DFT results

baddeleyite (ZrO₂), pair made of carbon incorporated on the oxygen sublattice and nitrogen incorporated on the oxygen sublattice (CO–NO), charge 0, spin 1/2, on the O site with 4 Zr at a mean 2.21 Å and the O site with 3 Zr at a mean 2.09 Å, about C1 symmetry, nucleus: Zr with 6 O at 2.08 to 2.21 Å and 1 C at 2.46 Å, 3.04 Å from the atom with the most spin / PBEsol on HSE06 geometries (remark: this charge is never the stable one) / quadrupole coupling eQVzz/h of ⁹¹Zr -25.9 MHz / net spin on the atom (in its Voronoi cell) 0.070 electrons
ordered Hf₀.₅Zr₀.₅O₂ (space group Pc), pair made of fluorine incorporated on the oxygen sublattice and yttrium incorporated on the zirconium sublattice (FO–YZr), polar orthorhombic phase, Hf and Zr in alternate (001) planes, charge -1, spin 1/2, on the O site with 1 Hf and 2 Zr at a mean 2.11 Å, about C1 symmetry, nucleus: Zr with 6 O at 2.11 to 2.40 Å and 1 F at 2.19 Å, with the most spin / PBEsol on HSE06 geometries (remark: not checked against measurements; this charge is never the stable one) / quadrupole coupling eQVzz/h of ⁹¹Zr 21.7 MHz
zircon (ZrSiO₄), oxygen divacancy (VO–VO), charge +1, spin 1/2, about C2v symmetry, nucleus: Zr with 6 O at 2.11 to 2.23 Å, 2.95 Å from the atom with the most spin / hybrid DFT (HSE06) (remark: not checked against measurements) / quadrupole coupling eQVzz/h of ⁹¹Zr -39.9 MHz / field-gradient asymmetry η 0.82
ferroelectric orthorhombic HfO₂, pair made of carbon incorporated on the oxygen sublattice and zirconium incorporated on the hafnium sublattice (CO–ZrHf), charge +1, spin 1/2, on the O site with 4 Hf at a mean 2.18 Å, about C1 symmetry, nucleus: Zr with 7 O at 1.97 to 2.80 Å and 1 C at 2.25 Å, part of the defect, 2.25 Å from the atom with the most spin / DD-PBE0 on HSE06 geometries (remark: the electron may be partly the host's own) / quadrupole coupling eQVzz/h of ⁹¹Zr 49.5 MHz / net spin on the atom (in its Voronoi cell) 0.001 electrons